Computed values

crystal & space group & system & functional & remark & highest-frequency Γ mode without LO–TO splitting [cm-1] \\
\hline
BaSrNiGa & R3m & P = 2 GPa & PBEsol & without LO-TO splitting & 213 \\
Cu2CdSiSe2Te2 & C2 & - & LDA & without LO-TO splitting & 385 \\